Simulation summary

Compound  Space group  System  Functional  Result
HfVMo2N2  Amm2  -  DFT-LDA  average DOS within approximately ±0.2 eV of the Fermi level 0.698 states/eV per atom
V2CSb  P63/mmc  +1.5% biaxial strain in the (0001) plane  v2-sregTM  average DOS within approximately ±0.2 eV of the Fermi level 0.960 states/eV per atom
La-Zn-In compound LaZnIn  P63mc  -  HSE06 hybrid DFT  average DOS within approximately ±0.2 eV of the Fermi level 0.104 states/eV per atom
yttrium copper oxide (YCuO3)  Pm-3m  in the LaCuO3 lattice  DFT (PBEsol)  average DOS within approximately ±0.2 eV of the Fermi level 0.219 states/eV per atom
WMn2InB4  Pmmm  -  HSE06 hybrid DFT  average DOS within approximately ±0.2 eV of the Fermi level 0.290 states/eV per atom; spin polarisation near the Fermi level -21.69 %; largest local magnetic moment (spin contribution) 2.821 Bohr magnetons
Pt-Sn compound Pt5Sn2  P4/mmm  -1% uniaxial deformation along [110]  HSE06 hybrid DFT  average DOS within approximately ±0.2 eV of the Fermi level 0.163 states/eV per atom
Ti-Mo-Ir compound Ti4MoIr3  I4/mmm  -  MS1  average DOS within approximately ±0.2 eV of the Fermi level 0.502 states/eV per atom
InGaBi2  I-42d  +3.6% biaxial strain in the (001) plane, other dimensions held  r2SCAN meta-GGA  average DOS within approximately ±0.2 eV of the Fermi level 0.074 states/eV per atom; direction-averaged in-plane stress σ_ip (positive for tension) 2.641 GPa